First-principles data

[r2SCAN ΔSCF] amorphous ternary oxide containing indium and zinc in a mole ratio of 1 to 5, Zn atom (with a share of the trapped electrons; neighbours O at 1.92, 1.95 and 2.29 Å; nearest metal Zn at 2.43 Å; 2.55 Å from the defect) at interstitial H (charge -1; as a hydroxyl; nearest metals Zn at 2.4 Å, Zn at 2.4 Å, Zn at 2.5 Å, Zn at 2.6 Å and Zn at 2.6 Å) (remark: not checked against measurements; a learned potential made the glass; it may ionize in a larger cell; metals trap two of the electrons, and in HSE06 such forms are almost never as stable as charge +1; includes a lasting rearrangement of the glass; without the cell's charged background, about 0.2 eV higher per unit of positive charge): Zn 2p chemical shift in binding energy, referenced to the average of all Zn sites in the defect-free film = -0.01 eV
[r2SCAN ΔSCF] amorphous ternary oxide containing gallium and zinc in a mole ratio of 1 to 2, Zn atom (with a share of the trapped electrons; neighbours O at 1.98, 2.04 and 2.14 Å; nearest metal Ga at 2.43 Å; 1.54 Å from the defect) at an O vacancy holding one H (charge -1; as H on metal; the missing O was bonded to 1 Ga and 2 Zn; nearest metals Zn at 1.5 Å, Ga at 1.6 Å, Zn at 1.9 Å, Ga at 3.2 Å and Zn at 3.2 Å) (remark: not checked against measurements; a learned potential made the glass; metals trap two of the electrons, and in HSE06 such forms are almost never as stable as charge +1; without the cell's charged background, about 0.2 eV higher per unit of positive charge): Zn 2p chemical shift in binding energy, referenced to the average of all Zn sites in the defect-free film = -0.30 eV
[HSE06 ΔSCF] amorphous Al2O3 on an amorphous InGaZn4O7 substrate, Zn atom (bonded to 1 N at 1.93 Å and 3 O at 1.95 to 2.17 Å; bonded to the added N; 2.9 Å into the amorphous InGaZn4O7 from the interface) at an O vacancy with added N (charge 0; spin moment 1 μB; 2.2 Å into the amorphous InGaZn4O7 from the interface) in a stack (remark: atoms' shifts narrowly missed their lab check; one small model of the interface; the mean of any spin-split line): Zn 2p core-level shift relative to the same atom in the defect-free structure = -0.25 eV
[HSE06 ΔSCF on r2SCAN geometries] amorphous In-Ga-Zn oxide (In:Ga:Zn = 1:1:2), Zn atom (neighbours O at 1.94, 1.98 and 2.08 Å; H at 1.66 Å; nearest metal Zn at 2.68 Å; 1.66 Å from the defect) at an O vacancy holding one H (charge +1; as H on metal; the missing O was bonded to 1 In and 2 Zn; nearest metals Zn at 1.9 Å, Zn at 1.9 Å, In at 2.8 Å, Ga at 3.2 Å and Ga at 3.4 Å) (remark: not checked against measurements; a learned potential made the glass; without the cell's charged background, about 0.2 eV higher per unit of positive charge): Zn 2p chemical shift in binding energy, referenced to the average of all Zn sites in the defect-free film = 0.60 eV